Simulation summary

Within DFT-r2SCAN, orthorhombic Cu3BaSbO5 (Immm, #71) is found to have a density of 5.45 g/cm^3, an E_compound − E_competing phases of 240 meV/atom and a cohesive energy of the solid of 4.28 eV/atom.
ZnMoO3 (R-3c) was studied in r²SCAN+U, where its density equals 6.23 g/cm^3 and its E_compound − E_competing phases equals 87 meV/atom.
The (010) surface of WCoBe (Imma) was studied in DFT-r2SCAN, where its work function Φ equals 4.38 eV.
monoclinic Zn2Cu3O5 (C2, #5) was studied in DFT-r2SCAN, where its formation enthalpy equals -1.03 eV/atom.